DFT results

| Formula | Symmetry | Case | Functional | Remark | Result | measured |
|---|---|---|---|---|---|---|
| Y₃CuAl₃Sn₂ | P6̄2m, #189 | - | DFT-HSE06 | - | calculated band gap 0.0 eV | - |
| In₅P₂N₂Sb | Cm, #8 | - | PET-OMat-S (machine-learned potential) | - | volume 23 Å³ per atom | - |
| WMoRh6 | P-6m2 | - | optB88-vdW | - | density of states within about 0.2 eV of the Fermi level 0.820 states/eV per atom | - |
| Y2ZrN3 | C2/m | - | DFT-r2SCAN | - | volume 14 Å³ per atom | - |
| AlBN₂ | Pmc2₁, #26 | - | HSE06+BSE | - | binding energy of the lowest direct exciton 0.387 eV; energy of the lowest bright exciton 5.694 eV; refractive index at 589 nm with excitons 2.202 | - |
| InGa₃Al₂Sb₆ | C222, #21 | - | vdW-DF3-opt1 | doubtful: it includes the strain energy of another functional's geometry | formation energy -0.1 eV per atom | - |
| ZnInAl₃ | Cm, #8 | - | OFR2 | - | volume 19 Å³ per atom | - |
| V₂PdN | P6₃/mmc, #194 | with the lattice vectors of Ti₂PdN | HISS | - | density of states within about 0.2 eV of the Fermi level 0.535 states/eV per atom | - |
| zinc metasilicate (ZnSiO₃) | R3c, #161 | - | MACE-MPA-0+D3(BJ) (machine-learned potential) | - | lowest optical phonon at the zone centre (negative if imaginary) 83.85 cm⁻¹ | - |
| ordered Sn₀.₅Ge₀.₅O₂ | Pmmm, #47 | [100] axis strained uniaxially by +3% | DD-r2SCANH | - | calculated band gap 3.6 eV | - |
| BiGaF₆ | R3̄, #148 | ε_biax = -0.5% in the (112̄0) plane | PBE0+SOC | - | calculated smallest direct gap 6.702 eV | - |
| CdPtNiPb | F-43m | - | r2SCAN-L | - | volume 18 Å³ per atom | - |
| Ba2TlSbO6 | I4/m | at 8 GPa | mBEEF | - | volume 14 Å³ per atom | - |
| CoNi₃Ga₄Ge₄ | I4̄2m, #121 | - | PET-OMat-S (machine-learned potential) | - | lowest optical phonon at the zone centre (negative if imaginary) 89.61 cm⁻¹ | - |
| SrSiSO6 | P312 | - | r2SCAN+rVV10 | - | mean electron effective mass 0.60 electron masses | - |
| LuSc3O6 | R3 | - | MACE-MPA-0 (machine-learned potential) | - | lowest optical phonon at the zone centre (negative if imaginary) 152.8 cm⁻¹ | - |
| YLa | P-3m1 | - | r2SCAN-L | - | calculated band gap 0.0 eV | YLa (phase not stated): band gap 0 eV (a metal, no gap) |
| Ca₄TeSI₂ | P2/m, #10 | - | DFT-PBEsol | - | volume 29 Å³ per atom | - |
| KIBr₂ | P6₃/mmc, #194 | - | HISS | - | volume 49 Å³ per atom | - |
| PdCl4 | I41md | - | r2SCAN+SOC | - | volume 23 Å³ per atom | - |
| Ca₂CdO₃ | Immm, #71 | - | DFT-PBEsol | - | calculated band gap 2.1 eV | - |
| AuSbO₄ | I4̄, #82 | - | DFT-r2SCAN | doubtful: two programs disagree under PBEsol | lattice constant c 4.714 Å; mean distance from the Sb site to its 4 nearest neighbours 1.907 Å | - |
| AlSn₃C₃N | Pm, #6 | - | DFT-PBEsol | without LO-TO splitting | highest zone-center phonon frequency 695 cm⁻¹ | - |
| nickel stannate (NiSnO₃) | R3̄, #148 | [112̄0] axis strained uniaxially by -0.75% | DFT-PBEsol | - | largest spin moment on one atom 1.568 μB; energy relative to the unstrained cell 0.391 meV/atom; uniaxial stress, positive in tension -1.506 GPa | - |
| HgIn₄Sb₄S | R3m, #160 | [11̄00] axis strained uniaxially by +1% | HSE12 | - | calculated band gap 0.4 eV | - |
| Cs₂Ca₂AsP | P4mm, #99 | - | mBEEF | - | mean electron effective mass 0.60 electron masses | - |
| Nb₄N₅ | I4/m, #87 | ε_biax = -1.6% in the (001) plane | PET-MAD-S 1.6 (machine-learned potential) | - | energy relative to the unstrained cell 10.31 meV/atom; mean in-plane stress, positive in tension -9.724 GPa | - |
| Sc₃GaO | Pm3̄m, #221 | with the lattice vectors of Sc₃AlO | DFT-HSE06 | - | calculated band gap 0.0 eV | - |
| GaGeSbSe₄ | R3m, #160 | - | r2SCAN+rVV10 | - | lowest optical phonon at the zone centre (negative if imaginary) 29.19 cm⁻¹ | - |
| Sr₅AsP₇ | Cm, #8 | - | ωB97X | - | calculated smallest direct gap 6.320 eV | - |
| dimanganese phosphide (Mn₂P) | I4/mcm, #140 | +1.2% shear deformation between [001] and [110] | DFT-PBEsol | - | density of states within about 0.2 eV of the Fermi level 1.195 states/eV per atom; energy relative to the unstrained cell 0.492 meV/atom; shear stress 1.230 GPa | - |
| TaNi₅ | Cmmm, #65 | - | AM05 | - | density of states within about 0.2 eV of the Fermi level 0.794 states/eV per atom | - |